Simulation summary

VIr2Zn (space group P4/mmm), Ga substituting for Zn, 1 in 8 | r2SCAN | lattice constant a: 2.818 Å | c-axis lattice parameter: 6.892 Å | doped-site bond distance d_avg, averaged over the 12 nearest neighbours: 2.724 Å | per-atom volume change ΔV/V0: 0.065 %
CoNiCu2 (space group R3m), (11-20) surface, 5.0 Å film | EAM (force field) | γ_surf: 1.92 J/m²
orthorhombic Ga3BP4 (space group Amm2, #38), P_i^0, supercell of 32 atoms | SOGGA (remark: doubtful: the moment doesn't fit the electron count, so bands are partly filled on this k-mesh) | total spin magnetic moment of the cell: 0.564 Bohr magnetons | largest atomic spin magnetic moment: 0.082 Bohr magnetons
W2TiMoTe8 (space group Pmm2), neutral W vacancy (site 1 of 2), 24-atom cell | r2SCAN | electronic DOS in a window of about ±0.4 eV centered on the Fermi energy: 0.620 states/eV per atom
triclinic Ge10Si5C (space group P1, #1), Vac_Si^0 (site 3 of 5), supercell of 32 atoms | r2SCAN | electronic DOS in a window of about ±0.4 eV centered on the Fermi energy: 0.149 states/eV per atom
YbZn2As2 (space group P-3m1), (11-20) surface, 4.1 Å film | HSE06 | electron affinity χ: 2.90 eV
tetragonal Ni2AuZn (space group P4/mmm, #123), Cu_Zn, 1 out of 8 | r2SCAN (remark: doubtful) | ΔE_sub: 0.79 eV
tetragonal MgPt2Al (space group P4/mmm, #123), Pt_Al^0, vs. pure elements, 32 atoms/cell | r2SCAN | defect formation energy: 2.06 eV
trigonal PdNi5PtGe4 (space group P3m1, #156), Pt_Ge^0 (7-fold site), supercell of 33 atoms | HSE06 | electronic DOS in a window of about ±0.4 eV centered on the Fermi energy: 0.411 states/eV per atom
MnAt2 (space group C2/m), neutral At vacancy, 36-atom cell, Mn-rich | rVV10 | defect formation energy: 1.80 eV
(001) monoclinic Co5Pt2 surface (space group C2/m, #12), film 11.4 angstroms in thickness | HSEsol | calculated VBM–CBM gap: 0.00 eV
orthorhombic Au2CuPbTe4 (space group Fmm2, #42) | PBEsol | atomic volume: 30.4 A^3/atom
cubic ordered Hf0.5Zr0.5Fe2 (space group F-43m, #216), Vac_Zr^0, supercell of 24 atoms | r2SCAN-L | electronic DOS in a window of about ±0.4 eV centered on the Fermi energy: 0.767 states/eV per atom | spin polarization near the Fermi level: -11.23 % | total spin magnetic moment of the cell: 26.36 Bohr magnetons | largest atomic spin magnetic moment: 2.235 Bohr magnetons
(100) tetragonal HfMn2P2 surface (space group I4/mmm, #139), film 5.7 angstroms in thickness | HSE06 | electronic DOS in a window of about ±0.2 eV centered on the Fermi energy: 0.364 states/eV per atom | spin polarization near the Fermi level: -0.14 % | largest atomic spin magnetic moment: 3.773 Bohr magnetons
CuAl2-type AgIn2 | r2SCAN | heat of formation: -0.04 eV per atom
orthorhombic ScAuSnS2Se (space group Cmcm, #63), Ag_Au, 1 out of 6 | r2SCAN | lattice constant a: 3.874 Å | lattice parameter b: 14.21 Å | c-axis lattice parameter: 10.25 Å | doped-site bond distance d_avg, averaged over the 2 nearest neighbours: 2.416 Å | per-atom volume change ΔV/V0: -0.093 %
trigonal ordered MoS1.5Te0.5 (space group P-3m1, #164), Vac_Te^0, vs. pure elements, 36 atoms/cell | LDA (remark: doubtful: it includes the strain energy of another functional's geometry) | defect formation energy: 1.77 eV
Ba2AuP (space group R-3m), (11-20) surface, 4.6 Å film | PBEsol | ionization energy: 3.24 eV
rhombohedral Au2In2SnBi (space group R3m, #160), Bi_In^0 (4-fold site), supercell of 24 atoms | HSE06 | electronic DOS in a window of about ±0.4 eV centered on the Fermi energy: 0.351 states/eV per atom
(101) tetragonal Ag4Cu surface (space group I4/m, #87), film 10.0 angstroms in thickness | HSE06 (remark: doubtful: it includes the strain energy of another functional's geometry) | γ_surf: 1.00 J/m²
trigonal MoRuIrO6 (space group P3m1, #156), Vac_Ru^0, vs. pure elements, 36 atoms/cell | PBEsol | defect formation energy: 0.88 eV
YScSb2 (space group P-3m1), (11-20) surface, 12.6 Å film | r2SCAN+SOC (remark: doubtful: it includes the strain energy of another functional's geometry) | γ_surf: 1.03 J/m²
(001) orthorhombic Ni5GeAs2 surface (space group Immm, #71), film 11.2 angstroms in thickness | HISS | electronic DOS in a window of about ±0.2 eV centered on the Fermi energy: 0.336 states/eV per atom
L12 TiPd3 (space group Pm-3m, #221), Nb_Ti, 1 out of 8 | rev-vdW-DF2 (remark: doubtful) | electronic DOS in a window of about ±0.4 eV centered on the Fermi energy: 1.083 states/eV per atom